Simulation summary

According to GFN1-xTB (tight binding), Mo3ReS5Se3 (Pm) (+1% uniaxial deformation along [010]) (remark: doubtful: it relaxed to a cell whose proportions differ from the given one's by over 8%) has a density of states within about 0.4 eV of the Fermi level of 0.233 states/eV per atom, an energy relative to the unstrained cell of 0.668 meV/atom and a uniaxial stress, positive in tension of 1.139 GPa.
At the PBEsol level, monoclinic Pt<sub>4</sub>S<sub>3</sub>Se<sub>3</sub>Te<sub>2</sub> (Pm) (under uniaxial strain of +0.8% in the [010] direction) shows a density of states within about 0.4 eV of the Fermi level of 0.243 states/eV per atom, an energy relative to the unstrained cell of 0.514 meV/atom and a uniaxial stress, positive in tension of 1.022 GPa.
According to PBEsol, TiV2NbO8 (C2/m) (+2.4% biaxial strain in the (010) plane, other dimensions held) has a density of states within about 0.4 eV of the Fermi level of 0.481 states/eV per atom, a spin polarisation near the Fermi level of 91.86 % and a largest spin moment on one atom of 1.356 μB.
At the WC level, orthorhombic VW<sub>3</sub>S<sub>8</sub> (Imm2) shows a density of states within about 0.4 eV of the Fermi level of 0.233 states/eV per atom.
According to GFN1-xTB (tight binding), spinel LiTi<sub>2</sub>O<sub>4</sub> has a density of states within about 0.4 eV of the Fermi level of 0.500 states/eV per atom.
At the BLYP level, trigonal B<sub>8</sub>NAs<sub>4</sub>Sb<sub>3</sub> (P3m1) shows a density of states within about 0.4 eV of the Fermi level of 0.072 states/eV per atom.
At the WC level, NbTi3O8 (P2/m) (+1% biaxial strain in the (010) plane) (remark: doubtful) shows a density of states within about 0.4 eV of the Fermi level of 0.308 states/eV per atom.
According to rev-vdW-DF2, InGaS2 (I4/mcm) (started as P4/ncc) (remark: doubtful) has a density of states within about 0.4 eV of the Fermi level of 0.089 states/eV per atom.
According to GFN1-xTB (tight binding), TaW3Se8 (Pmm2) (-1.5% biaxial strain in the (010) plane) has a density of states within about 0.4 eV of the Fermi level of 0.304 states/eV per atom, an energy relative to the unstrained cell of 5.292 meV/atom and a mean in-plane stress, positive in tension of -3.061 GPa.
According to vdW-DF-C09, hexagonal Hf<sub>3</sub>Al<sub>3</sub>C<sub>5</sub> (P6<sub>3</sub>/mmc) has a density of states within about 0.4 eV of the Fermi level of 0.083 states/eV per atom.
At the PBEsol level, orthorhombic MgHgTe<sub>2</sub> (Imma) shows a density of states within about 0.4 eV of the Fermi level of 0.379 states/eV per atom and an energy relative to the P4/mmm order of 28.01 meV/atom.
According to r2SCAN, trigonal TaWAl<sub>10</sub> (P312) (under uniaxial strain of +2.4% in the [11-20] direction) (remark: doubtful) has a density of states within about 0.4 eV of the Fermi level of 0.271 states/eV per atom.
At the rev-vdW-DF2 level, Mo3ReS8 (P-6m2) (under an applied pressure of 1.5 GPa) shows a density of states within about 0.4 eV of the Fermi level of 0.247 states/eV per atom.
At the LDA level, PdS2 (Pbca) (-3% uniaxial strain along [001]) shows a density of states within about 0.4 eV of the Fermi level of 0.272 states/eV per atom.
According to r2SCAN+rVV10, Mn2CoAuP2 (Pmn21) has a density of states within about 0.4 eV of the Fermi level of 0.402 states/eV per atom, a spin polarisation near the Fermi level of 27.44 % and a largest spin moment on one atom of 3.892 μB.
According to r2SCAN, trigonal ScBN<sub>2</sub> (P-3m1) has a density of states within about 0.4 eV of the Fermi level of 0.266 states/eV per atom.
According to PW91, trigonal VMo<sub>7</sub>N<sub>8</sub> (P3m1) has a density of states within about 0.4 eV of the Fermi level of 0.442 states/eV per atom.
At the PBE level, tetragonal CrWVO<sub>6</sub> (P-42<sub>1</sub>m) shows a density of states within about 0.4 eV of the Fermi level of 0.310 states/eV per atom, a spin polarisation near the Fermi level of 59.33 % and a largest spin moment on one atom of 2.332 μB.
According to PBEsol, monoclinic SnGeSi<sub>5</sub>C<sub>5</sub> (Cm) ((001) biaxial strain, ε = +2%) has a density of states within about 0.4 eV of the Fermi level of 0.164 states/eV per atom, an energy relative to the unstrained cell of 7.532 meV/atom and a mean in-plane stress, positive in tension of 3.455 GPa.
According to LDA, Mn2AuZn (P4/mmm) has a density of states within about 0.4 eV of the Fermi level of 0.757 states/eV per atom and a largest spin moment on one atom of 3.189 μB.
At the optB86b-vdW level, Mo3ReS4Te4 (Pm, No. 6) shows a density of states within about 0.4 eV of the Fermi level of 0.346 states/eV per atom.
According to PBEsol, cubic MnS<sub>2</sub> (Fd-3m) has a density of states within about 0.4 eV of the Fermi level of 0.381 states/eV per atom, a spin polarisation near the Fermi level of -9.92 % and a largest spin moment on one atom of 2.732 μB. In experiments on MnS2 (Pa-3), the ordered moment is 5 μB (for Mn, 4.2 K).
According to PBE, monoclinic Ba<sub>4</sub>SbNbS<sub>8</sub> (C2/m) (under uniaxial strain of +2.4% in the [010] direction) (remark: doubtful) has a density of states within about 0.4 eV of the Fermi level of 0.183 states/eV per atom and an energy relative to the unstrained cell of 3.900 meV/atom.
At the vdW-DF-cx level, trigonal HfTiNbN<sub>3</sub> (P-3m1) shows a density of states within about 0.4 eV of the Fermi level of 0.400 states/eV per atom.